Calculated properties

trigonal LaAlCl (lanthanum aluminum chloride) (P-3m1, #164) by r²SCAN+rVV10 -> computed band gap of the free-standing monolayer 0.00 eV
SbSiTe3 (R-3) by r²SCAN+rVV10 -> computed band gap of the free-standing monolayer 1.33 eV
monoclinic TlOsOBr4 (C2/m, #12) by vdW-DF3-opt2 -> computed band gap of the free-standing monolayer 0.00 eV
GaTeI (R3m) by r²SCAN -> computed band gap of the free-standing monolayer 1.37 eV
trigonal Mg(BF4)2 (P-3m1, #164) by r²SCAN+rVV10 -> computed band gap of the free-standing monolayer 9.05 eV
rhombohedral InSbSe3 (R3m, #160) by rev-vdW-DF2 -> computed band gap of the free-standing monolayer 0.32 eV
monoclinic NbSe2Cl2 (C2/m, #12) by r²SCAN+rVV10 -> computed band gap of the free-standing monolayer 1.38 eV
monoclinic Be2H(NH2)Br2 (C2, #5) by r²SCAN+rVV10 -> computed band gap of the free-standing monolayer 5.95 eV
Mg2Al2Se5 (P-3m1) by r²SCAN+rVV10 -> computed band gap of the free-standing monolayer 1.97 eV